Simulation summary

PBEsol run on (010)-oriented V3W2Mo3 surface (space group Immm), film thickness 4.4 Å finished: surface energy = 3.18 J/m2
LDA run on (100)-oriented GaAl2As3 surface (space group Cmc2_1), film thickness 12.0 Å (remark: doubtful: it includes the strain energy of another functional's geometry) finished: surface energy = 0.83 J/m2
HISS run on (001)-oriented V10Mn surface (space group C2/m), film thickness 14.6 Å (remark: doubtful: it includes the strain energy of another functional's geometry) finished: surface energy = 2.84 J/m2
LDA run on (100)-oriented TiGeO4 surface (space group I-4m2), film thickness 5.6 Å (remark: doubtful: it includes the strain energy of another functional's geometry) finished: surface energy = 0.95 J/m2
HSE06 run on YCo2AlC (space group Cmcm), (100) surface, 3.8 Å film (remark: doubtful: it includes the strain energy of another functional's geometry) finished: surface energy = 2.02 J/m2
r2SCAN run on (110)-oriented Ca5Pd4Ag surface (space group P4/mmm), film thickness 9.9 Å finished: surface energy = 0.75 J/m2
HSE12+SOC run on (110)-oriented MgYAuAg surface (space group F-43m), film thickness 4.9 Å (remark: doubtful: it includes the strain energy of another functional's geometry) finished: surface energy = 0.98 J/m2
HSE06 run on (10-10)-oriented HfRhAs surface (space group P-62m), film thickness 17.2 Å (remark: doubtful: it includes the strain energy of another functional's geometry) finished: surface energy = 2.06 J/m2
HSE12s run on (010)-oriented Al2O3 surface (space group P2_1/c), film thickness 12.0 Å (remark: doubtful: it includes the strain energy of another functional's geometry) finished: surface energy = 1.27 J/m2; vs observed: Al2O3 (phase not stated): mean surface energy = 0.905 J/m² (face)
SOGGA run on (10-11)-oriented Mo2O3 surface (space group R-3c), film thickness 9.7 Å (remark: doubtful: it includes the strain energy of another functional's geometry) finished: surface energy = 2.44 J/m2
r2SCAN run on Ta3V2Mo3 (space group Immm), (010) surface, 6.7 Å film finished: surface energy = 2.86 J/m2
r2SCAN run on (100)-oriented ScPdCu surface (space group Cmcm), film thickness 6.4 Å finished: surface energy = 1.54 J/m2
PBEsol run on RhPd2In6 (space group P-3m1), (11-20) surface, 4.5 Å film finished: surface energy = 0.97 J/m2
HSEsol run on (010)-oriented HfNb2IrO8 surface (space group Cmmm), film thickness 10.2 Å (remark: doubtful: it includes the strain energy of another functional's geometry) finished: surface energy = 0.83 J/m2
r2SCAN+SOC run on Nb5Mo4Al (space group P4/mmm), (101) surface, 9.5 Å film (remark: doubtful: it includes the strain energy of another functional's geometry) finished: surface energy = 2.98 J/m2
r2SCAN run on (100)-oriented CaPdPtGe2 surface (space group I-4m2), film thickness 8.6 Å finished: surface energy = 0.99 J/m2
PBEsol run on Ga3Al2P2Sb3 (space group Cm), (010) surface, 8.3 Å film finished: surface energy = 0.64 J/m2
r2SCAN run on (001)-oriented Ca3InN3 surface (space group Cmcm), film thickness 7.5 Å finished: surface energy = 0.69 J/m2
HSE12s run on Sr2CaAu (space group Pnma), (010) surface, 15.5 Å film (remark: doubtful: it includes the strain energy of another functional's geometry) finished: surface energy = 0.42 J/m2
WC run on (010)-oriented Cd3Zn2SeTe4 surface (space group Imm2), film thickness 8.8 Å (remark: doubtful: it includes the strain energy of another functional's geometry) finished: surface energy = 0.34 J/m2
MS-B86bl run on (10-10)-oriented Zr2Ni4ZnAl surface (space group P-3m1), film thickness 7.0 Å (remark: doubtful: it includes the strain energy of another functional's geometry) finished: surface energy = 2.39 J/m2
r2SCAN run on (11-20)-oriented Cd4HgSe5 surface (space group R3m), film thickness 8.6 Å finished: surface energy = 0.31 J/m2
r2SCAN+D3(BJ)+SOC run on (110)-oriented MgHfPtZn surface (space group F-43m), film thickness 9.1 Å (remark: doubtful: it includes the strain energy of another functional's geometry) finished: surface energy = 1.88 J/m2
PET-MAD-S 1.6 (machine-learned potential) run on (11-20)-oriented Ta4SnC2As surface (space group P-6m2), film thickness 4.9 Å finished: surface energy = 2.34 J/m2